DFT results

According to DFT (r2SCAN), a Si dangling bond (backed by three Si, a centre of the Pb family) near the interface of SiO2 on Si(111) (model 2) (1.1 Å into the Si from interface 2) (remark: one site in one model; the same calculation in HSE06 failed its lab check) has a thermodynamic transition level ε(0/-1) relative to the Si valence band maximum of 0.74 eV.

According to hybrid DFT (HSE06), an unsaturated bond on a Si atom bonded to three other Si atoms, close to the interface of HfO₂ on Si(001) (in the silicon, 0.6 Å away from interface 1 with HfO₂, top (001) face) (remark: one site in one model; a nearby site is lower; a lower state of another sort isn't counted; this method failed its lab check) has a thermodynamic transition level ε(+1/0) relative to the Si valence band maximum of 0.05 eV.